Computed values

compound & space group & functional & remark & energy of mixing from Ga2S2Te and In2S2Te in the I41md structure [meV/atom] \\
\hline
InGaS2Te & Cc, #9 & DFT-LDA & doubtful: it includes the strain energy of another functional's geometry & -0.338 \\